Compound, Symmetry, Theory, Formation energy per atom [eV atom⁻¹]
Mg2Li2Sr3P4, No. 164, OFR2, -1.1
Al3In3P5As, No. 8, r2SCAN, -0.5
AuNb, No. 67, PBEsol, -0.1
Mg2Ba3As4, No. 12, PET-OMat-S (machine-learned potential), -1.0